At the LDA level, Ge-substituted Pca2₁ Hf0.5Zr0.5O2, 3.12% of cation sites (cell and ions relaxed to zero stress, single Zr16Hf15GeO64 SQS cell) (remark: not checked against measurements) shows an a-axis length of 5.204 Å, a cell length b of 4.988 Å and a cell length c of 5.010 Å.